DFT results

Calculations on La4Co2PdAuC2 in I4/mmm with r2SCAN (remark: doubtful: the cell and its end members may not have kept one structure) yield an energy relative to the composition-weighted average of La2CoPdC and La2CoAuC in their P4/mmm forms of -0.240 meV/atom.